According to DFT (r2SCAN), the MgNi2Sb(110) surface (space group Fm-3m, no. 225) (10.8 Å film) has an average nearest-neighbor distance of 2.581 Å, a film thickness t from the outermost nuclear positions of 9.040 Å and a shortest interatomic distance d_min of 2.481 Å. According to hybrid DFT (HSE06), Au at the Si position in β-NaFeO2-type magnesium silicon nitride (6.25% Au) has a calculated maximum gap around the Fermi energy of 2.686 eV, a calculated E_LUMO − E_HOMO of 1.650 eV, a total spin magnetic moment of the cell of 3 μ_B and a largest local magnetic moment (spin contribution) of 0.760 μ_B. In experiments on undoped MgSiN2 (Pna21), the band gap is 5.6 eV (X-ray emission and absorption). At the DFT (PBEsol) level, the Fe3PtNi3(100) surface (space group I4mm, no. 107) (3.8 Å film) shows a mean density of states in a window of roughly ±0.2 eV centred on EF of 1.201 states/eV per atom, a spin polarization around the Fermi energy of -65.55 % and a largest local magnetic moment (spin contribution) of 2.878 μ_B. According to DFT (PBEsol), InSnSb2 (space group R-3m) has a mean density of states in a window of roughly ±0.4 eV centred on EF of 0.504 states/eV per atom.